Computed values

Tl4CeY3S8 [R-3m]; r2SCAN+rVV10; volume: 26.4 Å³/atom